Simulation summary

Al$_{2}$Ca$_{3}$Pt$_{7}$ in No. 166 was studied in r2SCAN meta-GGA, where its DOS at E$_{F}$ equals 0.38 per eV per atom.